Calculated properties

| compound | symmetry | theory | result |
|---|---|---|---|
| La-Pd-Au compound LaPdAu3 | P21/m | DFT-r2SCAN | minimum Pd–Au interatomic distance 2.68 Å; nearest-neighbour Au–Au distance 2.71 Å; minimum La–Pd interatomic distance 3.01 Å |
| DyRhBi | P-62m | DFT-r2SCAN | shear modulus 43.9 GPa; elastic modulus 116 GPa; Poisson's ratio 0.32; density ρ 11.9 g/cm^3; bulk modulus under hydrostatic loading 107 GPa; universal anisotropy index A^U 0.13 |
| palladium silicide Pd4Si | P4/nbm | DFT-r2SCAN | Pd-site V_zz -5.34 ×10²¹ V/m²; (V_xx − V_yy)/V_zz at the Pd site 0.64; unsigned quadrupole coupling constant (QCC) of Pd 85.2 MHz; highest nuclear quadrupole resonance frequency of palladium 23.9 MHz; Si-site V_zz 0.96 ×10²¹ V/m²; (V_xx − V_yy)/V_zz at the Si site 0.00 |
| Sc-Mg-Rh compound Sc2MgRh2 | Immm | DFT-r2SCAN | atomic volume 18.1 A^3/atom |
| scandium thiophosphate | P21/c | r2SCAN+rVV10 | Sc-site V_zz -1.48 ×10²¹ V/m²; (V_xx − V_yy)/V_zz at the Sc site 0.71; unsigned quadrupole coupling constant (QCC) of Sc 7.89 MHz; highest nuclear quadrupole resonance frequency of scandium 1.60 MHz; P-site V_zz -1.69 ×10²¹ V/m²; (V_xx − V_yy)/V_zz at the P site 0.41 |
| Hg(PF6)Cl | C2 | r2SCAN+rVV10 | minimum P–F interatomic distance 1.59 Å; minimum Hg–Cl interatomic distance 2.41 Å |
| Cr-Rh-Zn compound CrRh6Zn5 | Cmmm | DFT-r2SCAN | avg. Bader charge (Cr) 1.03 e; avg. Bader charge (Rh) -0.54 e; avg. Bader charge (Zn) 0.44 e |
| lithium calcium iridium oxide Li2Ca2IrO6 | C2/m | DFT-r2SCAN | effective mass of electrons along the crystallographic a axis 3.4 m_0 |
| K2Sr3Br8 | C2/m | DFT-HSE06 | calculated energy gap 5.73 eV |
| scandium chromium boride ScCrB4 | Pbam | DFT-r2SCAN | net magnetic moment μ 0.00 μB per atom |
| scandium gold carbide Sc3AuC | I4/mcm | DFT-r2SCAN | bare Drude plasma energy 2.43 eV; ħω of the lowest plasmon 13.26 eV; α_s (opaque sample) 55 %; visible transmittance T_vis at a film thickness of 10 nm 28 %; hyperbolic bandwidth 0.00 eV; mean ε2 over 800–2500 nm (interband only, no Drude term) 17 |
| zinc nickel gallium oxide ZnNiGaO4 | C2/c | r2SCAN+U | avg. Bader charge (Zn) 1.35 e; avg. Bader charge (Ni) 1.46 e; avg. Bader charge (Ga) 1.99 e; avg. Bader charge (O) -1.20 e |